Calculations on Ru on Zn's site in Zn4SeS3 (space group P-43m) (an ordered alloy) with DD-RSH-CAM yield a closest ruthenium–sulfur distance, charge state -1 of 2.42 Å and a Ru off-site displacement, q = -1 of 0.07 Å.